Simulation summary

Formula & System & Theory & Remark & Result \\
\hline
formation of RhH$_2$(CH$_2$CHCH$_2$)(CO)$_2$ from Rh(CH$_2$CHCH$_2$)(CO)$_2$ and H$_2$ by gas-phase oxidative addition & - & r²SCAN-D4//ωB97X-D3(BJ) & the same calculation in ωB97M-V missed its lab check on activation energies & relative enthalpy ΔH of the singlet TS in step 2 of 2 at 298 K (separated reactants as zero) 38.6 kJ/mol \\
Rh(CH$_2$CHCH$_2$)$_3$ + AlH(CH$_3$)$_2$ → RhH(CH$_2$CHCH$_2$)$_2$ + Al(CH$_2$CHCH$_2$)(CH$_3$)$_2$ (gas-phase ligand exchange) & - & PW6B95-D3(BJ)//ωB97X-D3(BJ) & not checked against measurements & relative enthalpy ΔH of the singlet TS in step 1 of 2 at 298 K (separated reactants as zero) 0.5 kJ/mol \\
vapor-phase oxidative addition (OA) step Mo(CO)5 + HI → MoHI(CO)5 & - & PBE0-D3(BJ)//ωB97X-D3(BJ) & the same calculation in ωB97M-V missed its lab check on activation energies; part of the path wasn't followed, so the barrier may be higher; one step's saddle wasn't found in DFT & relative enthalpy ΔH of the singlet TS in step 2 of 2 at 298 K (separated reactants as zero) -69.9 kJ/mol \\
homogeneous gas-phase silylation step Pt(CH$_3$)$_2$(CO)$_2$ + SiH$_4$ → Pt(SiH$_3$)(CH$_3$)(CO)$_2$ + CH$_4$ & - & PW6B95-D3(BJ)//ωB97X-D3(BJ) & not checked against measurements & relative enthalpy ΔH of the singlet TS in step 2 of 2 at 298 K (separated reactants as zero) 101.5 kJ/mol \\
the gas-phase silylation PtCl2(CO)2 + SiH4 → Pt(SiH3)Cl(CO)2 + HCl & - & CCSD(T)//ωB97X-D3(BJ) & not checked against measurements; its basis overbinds saddles with such heavy atoms, so the barrier is probably too low & relative enthalpy ΔH of the singlet TS in step 1 of 2 at 298 K (separated reactants as zero) 106.4 kJ/mol \\
gas-phase ligand exchange Cu(iPr-amd) + Al(CH3)3 → Cu(CH3) + Al(iPr-amd)(CH3)2 & iPr-amd: N,N'-diisopropylacetamidinate & r²SCAN-D4//ωB97X-D3(BJ) & not checked against measurements & relative enthalpy ΔH of the singlet TS in step 2 of 2 at 298 K (separated reactants as zero) -144.8 kJ/mol \\
abstraction reaction Ta(CH$_3$)$_3$Cl$_2$ + SiH$_3$ → Ta(CH$_3$)$_3$Cl + SiH$_3$Cl in the gas phase & - & PBE0-D3(BJ)//ωB97X-D3(BJ) & the same calculation in ωB97M-V missed its lab check on activation energies; part of the path wasn't followed, so the barrier may be higher; strong spin-orbit coupling is left out & transition-state enthalpy at 298 K (relative to the separated reactants, doublet path) -16.4 kJ/mol \\
the gas-phase protolysis Mo(CH2CHCH2)Cp(CO)2 + HCl → MoCpCl(CO)2 + CH3CHCH2 & - & r²SCAN-D4//ωB97X-D3(BJ) & the same calculation in ωB97M-V missed its lab check on activation energies & relative enthalpy ΔH of the singlet TS in step 2 of 2 at 298 K (separated reactants as zero) 89.5 kJ/mol \\
TiCl$_4$ + SiH$_2$Cl$_2$ → TiHCl$_3$ + SiHCl$_3$ (gas-phase ligand exchange) & - & ωB97M-V//ωB97X-D3(BJ) & not checked against measurements; part of the path wasn't followed, so the barrier may be higher & enthalpy change from the separated reactants to the singlet activated complex at 298 K 112.3 kJ/mol \\
gas-phase reaction HfCpCl3 + Si(NH2)4 → Hf(NH2)Cl3 + Si(NH2)3(cyclo[CHCHCHCHCH]) & second reactant: a molecular model of an amino group; surface modeled: silicon nitride & ωB97M-V//ωB97X-D3(BJ) & not checked against measurements; another of the model's groups binds in the highest saddle, which may lie too low & relative enthalpy ΔH of the singlet TS in step 2 of 2 at 298 K (separated reactants as zero) 67.6 kJ/mol \\
gas-phase reaction Al(CH3CH(CH3)O)(CH3)2 + HOSiH2OSiH2OH → Al(OSiH2OSiH2OH)(CH3CH(CH3)O)(CH3) + CH4 & path: direct proton transfer from the second OH; second reactant: a molecular model of a pair of neighbouring silanols; surface modeled: silica & PBE0-D3(BJ)//ωB97X-D3(BJ) & not checked against measurements & relative enthalpy ΔH of the singlet TS in step 1 of 2 at 298 K (separated reactants as zero) -61.0 kJ/mol \\
CrO$_2$Cl$_2$ + BH$_3$ → CrH(O)$_2$Cl + BH$_2$Cl (gas-phase ligand exchange) & - & PW6B95-D3(BJ)//ωB97X-D3(BJ) & not checked against measurements & relative enthalpy ΔH of the singlet TS in step 2 of 2 at 298 K (separated reactants as zero) -40.3 kJ/mol \\
gas-phase reaction Hf(CH3O)3Cp + Si(NH2)4 → Hf(CH3O)3(NH2) + Si(NH2)3(cyclo[CHCHCHCHCH]) & second reactant: a molecular model of an amino group; surface modeled: silicon nitride & ωB97M-V//ωB97X-D3(BJ) & not checked against measurements; another of the model's groups binds in the highest saddle, which may lie too low & relative enthalpy ΔH of the singlet TS in step 2 of 2 at 298 K (separated reactants as zero) 82.8 kJ/mol \\
the gas-phase ligand exchange NbCl5 + Al(CH3)3 → Nb(CH3)Cl4 + Al(CH3)2Cl & - & r²SCAN-D4//ωB97X-D3(BJ) & not checked against measurements & relative enthalpy ΔH of the singlet TS in step 2 of 2 at 298 K (separated reactants as zero) -54.1 kJ/mol \\
gas-phase protolysis CoCp2 + HI → CoCpI + CpH & - & PW6B95-D3(BJ)//ωB97X-D3(BJ) & the same calculation in ωB97M-V missed its lab check on activation energies & transition-state enthalpy at 298 K (relative to the separated reactants, doublet path, step 2 of 2) 58.6 kJ/mol \\
NbCl$_5$ + AlH(CH$_3$)$_2$ → NbHCl$_4$ + Al(CH$_3$)$_2$Cl (gas-phase ligand exchange) & - & ωB97M-V//ωB97X-D3(BJ) & not checked against measurements & relative enthalpy ΔH of the singlet TS in step 2 of 2 at 298 K (separated reactants as zero) -119.2 kJ/mol \\
gas-phase reaction HCl + Si(NH2)4 → NH3 + SiCl(NH2)3 & second reactant: a molecular model of an amino group; surface modeled: silicon nitride & PBE0-D3(BJ)//ωB97X-D3(BJ) & not checked against measurements & relative enthalpy ΔH of the singlet TS in step 1 of 2 at 298 K (separated reactants as zero) -53.6 kJ/mol \\
gas-phase ligand exchange Ir(acac)(CO)2 + Zn(C2H5)2 → Ir(C2H5)(CO)2 + Zn(C2H5)(acac) & acac: acetylacetonate & PBE0-D3(BJ)//ωB97X-D3(BJ) & not checked against measurements; DFT didn't confirm the whole path; part of the path wasn't followed, so the barrier may be higher & enthalpy change from the separated reactants to the singlet activated complex at 298 K 20.1 kJ/mol \\
the gas-phase oxidative addition RhCl3 + SiH4 → RhH(SiH3)Cl3 & - & CCSD(T)//ωB97X-D3(BJ) & the same calculation in ωB97M-V missed its lab check on activation energies; a ground state's spin is unsure; its basis overbinds saddles with such heavy atoms, so the barrier is probably too low & relative enthalpy ΔH of the singlet TS in step 1 of 2 at 298 K (separated reactants as zero) -54.6 kJ/mol \\
gas-phase reaction HN(CH3)2 + SiCl(OSiH3)3 → HCl + Si(OSiH3)3(N(CH3)2) & second reactant: a molecular model of a chloride; surface modeled: silica & ωB97M-V//ωB97X-D3(BJ) & not checked against measurements & relative enthalpy ΔH of the singlet TS in step 2 of 2 at 298 K (separated reactants as zero) -12.2 kJ/mol \\
gas-phase ligand exchange between Ir(acac)(CO)$_2$ and SiCl$_4$ forming IrCl(CO)$_2$ and SiCl$_3$OC(CH$_3$)(CHC(CH$_3$)(O)) & acac: acetylacetonate & PW6B95-D3(BJ)//ωB97X-D3(BJ) & not checked against measurements & relative enthalpy ΔH of the singlet TS in step 1 of 2 at 298 K (separated reactants as zero) 88.2 kJ/mol \\
the gas-phase oxidative addition RhCl(CO) + N2H4 → Rh(NH2)2Cl(CO) & - & ωB97M-V//ωB97X-D3(BJ) & this method missed its lab check on activation energies; part of the path wasn't followed, so the barrier may be higher; a far lower saddle may exist & transition-state enthalpy at 298 K (relative to the separated reactants, triplet path) 69.8 kJ/mol \\
gas-phase reaction HN(CH3)2 + Si(OCH3)(OSiH3)3 → CH3OH + Si(OSiH3)3(N(CH3)2) & second reactant: a molecular model of a methoxy group; surface modeled: silica & PW6B95-D3(BJ)//ωB97X-D3(BJ) & not checked against measurements & relative enthalpy ΔH of the singlet TS in step 1 of 2 at 298 K (separated reactants as zero) 80.0 kJ/mol \\
gas-phase ligand exchange Cu(P(CH3)3)(acac) + AlH3 → CuH(P(CH3)3) + AlH2(acac) & acac: acetylacetonate & PBE0-D3(BJ)//ωB97X-D3(BJ) & not checked against measurements & relative enthalpy ΔH of the singlet TS in step 2 of 2 at 298 K (separated reactants as zero) -165.7 kJ/mol \\
gas-phase silylation Pt(acac)2 + SiH4 → Pt(SiH3)(acac) + Hacac & Hacac: acetylacetone (enol), acac: acetylacetonate & ωB97M-V//ωB97X-D3(BJ) & not checked against measurements; a far lower saddle may exist & relative enthalpy ΔH of the singlet TS in step 2 of 2 at 298 K (separated reactants as zero) 54.0 kJ/mol \\
the gas-phase ligand exchange Cu(Me-amd) + AlH3 → CuH + AlH2(Me-amd) & Me-amd: N,N'-dimethylacetamidinate & PBE0-D3(BJ)//ωB97X-D3(BJ) & not checked against measurements & relative enthalpy ΔH of the singlet TS in step 2 of 2 at 298 K (separated reactants as zero) -232.7 kJ/mol \\
vapor-phase oxidative addition (OA) step PtCl2(CO) + SiH2Cl2 → Pt(SiH2Cl)Cl3(CO) & - & CCSD(T)//ωB97X-D3(BJ) & the same calculation in ωB97M-V missed its lab check on activation energies; part of the path wasn't followed, so the barrier may be higher; its basis overbinds saddles with such heavy atoms, so the barrier is probably too low & enthalpy change from the separated reactants to the singlet activated complex at 298 K -22.7 kJ/mol \\
gas-phase ligand exchange TiCpCl3 + Al(CH3)3 → Ti(CH3)CpCl2 + Al(CH3)2Cl & - & PBE0-D3(BJ)//ωB97X-D3(BJ) & not checked against measurements & relative enthalpy ΔH of the singlet TS in step 2 of 2 at 298 K (separated reactants as zero) 0.3 kJ/mol \\
the gas-phase ligand exchange IrF6 + Zn(C2H5)2 → Ir(C2H5)F5 + Zn(C2H5)F & - & r²SCAN-D4//ωB97X-D3(BJ) & not checked against measurements; one step's saddle wasn't found in DFT; strong spin-orbit coupling is left out & transition-state enthalpy at 298 K (relative to the separated reactants, quartet path, step 2 of 2) -89.2 kJ/mol \\
the gas-phase ligand exchange WF6 + AlH(CH3)2 → WHF5 + Al(CH3)2F & - & PBE0-D3(BJ)//ωB97X-D3(BJ) & not checked against measurements & relative enthalpy ΔH of the singlet TS in step 1 of 2 at 298 K (separated reactants as zero) 0.9 kJ/mol \\
the gas-phase addition MoOCl4 + BH3 → MoH(BH2O)Cl4 & - & CCSD(T)//ωB97X-D3(BJ) & not checked against measurements; one step's saddle wasn't found in DFT; its basis overbinds saddles with such heavy atoms, so the barrier is probably too low & relative enthalpy ΔH of the singlet TS in step 1 of 2 at 298 K (separated reactants as zero) 12.2 kJ/mol \\
homogeneous gas-phase protolytic reaction between TiBr$_4$ and N$_2$H$_4$ producing Ti(NH$_2$NH)Br$_3$ and HBr & - & PBE0-D3(BJ)//ωB97X-D3(BJ) & the same calculation in ωB97M-V missed its lab check on activation energies; one step's saddle wasn't found in DFT & relative enthalpy ΔH of the singlet TS in step 2 of 2 at 298 K (separated reactants as zero) -23.9 kJ/mol \\